{"formula": "rhombohedral Al2GaNi4Y(11-20)", "sg": "#166", "case": "d_slab = 8.0 Å", "xc": "DFT-LDA", "DOS within ~0.2 eV of EF [states/eV per atom]": 0.608}
{"formula": "orthorhombic LuNi(010)", "sg": "#62", "case": "d_slab = 4.0 Å", "xc": "SOGGA", "DOS within ~0.2 eV of EF [states/eV per atom]": 0.509}
{"formula": "tetragonal FeGe2MnY(100)", "sg": "#119", "case": "d_slab = 3.9 Å", "xc": "DFT (PBEsol)", "DOS within ~0.2 eV of EF [states/eV per atom]": 0.859, "spin polarisation near the Fermi level [%]": -32.64, "largest on-site spin moment [μB]": 3.065}
{"formula": "Y6Ru5Ag", "case": "(001) film, about 7 Å thick ({110} on the underlying cubic axes)", "xc": "HISS", "DOS within ~0.2 eV of EF [states/eV per atom]": 0.635}
{"formula": "MnFe2Ni", "sg": "P4mm", "xc": "PBEsol+SOC", "DOS within ~0.2 eV of EF [states/eV per atom]": 1.346, "largest on-site spin moment [μB]": 2.007, "max. abs. orbital moment on a single atom [μB]": 0.046}
{"formula": "hexagonal Ir3Ti(0001)", "sg": "#194", "case": "d_slab = 8.8 Å", "xc": "HSE06 hybrid DFT", "DOS within ~0.2 eV of EF [states/eV per atom]": 0.680}
{"formula": "NbW2Mo", "sg": "F-43m", "case": "(110) surface, 11.2 Å film", "xc": "r2SCAN meta-GGA", "remark": "doubtful", "DOS within ~0.2 eV of EF [states/eV per atom]": 0.626}
{"formula": "MgYPdAu", "sg": "F-43m", "case": "(110) surface, 4.8 Å film", "xc": "r²SCAN+SOC", "DOS within ~0.2 eV of EF [states/eV per atom]": 0.553}
{"formula": "tetragonal Cu8Ge(100)", "sg": "#139", "case": "d_slab = 11.4 Å", "xc": "r²SCAN+SOC", "remark": "doubtful", "DOS within ~0.2 eV of EF [states/eV per atom]": 0.286}
{"formula": "monoclinic Ge4Pd2Sr3", "sg": "#12", "xc": "HISS", "DOS within ~0.2 eV of EF [states/eV per atom]": 0.327}
{"formula": "tetragonal Pt8Sn(110)", "sg": "#139", "case": "d_slab = 11.8 Å", "xc": "TASK", "DOS within ~0.2 eV of EF [states/eV per atom]": 1.000}
{"formula": "triclinic TaW(010)", "sg": "#2", "case": "d_slab = 10.5 Å", "xc": "DFT-LDA", "DOS within ~0.2 eV of EF [states/eV per atom]": 0.818}
{"formula": "orthorhombic Fe3MnNi3Pt(100)", "sg": "#44", "case": "d_slab = 8.9 Å", "xc": "r2SCAN meta-GGA", "DOS within ~0.2 eV of EF [states/eV per atom]": 0.662, "spin polarisation near the Fermi level [%]": -50.43, "largest on-site spin moment [μB]": 4.226}
{"formula": "cubic AlCo(001)", "sg": "#198", "case": "d_slab = 9.1 Å", "xc": "r2SCAN meta-GGA", "DOS within ~0.2 eV of EF [states/eV per atom]": 0.640, "spin polarisation near the Fermi level [%]": -27.88, "largest on-site spin moment [μB]": 1.437}
{"formula": "rhombohedral Co2Sn4Zn", "sg": "#166", "xc": "r²SCAN+rVV10", "DOS within ~0.2 eV of EF [states/eV per atom]": 0.456}
{"formula": "BrCuO2", "case": "(11-20) slab, thickness ≈ 9 Å, indices referred to the ordered cell, Ag substituted for the outermost Cu", "xc": "DFT (PBEsol)", "DOS within ~0.2 eV of EF [states/eV per atom]": 0.686}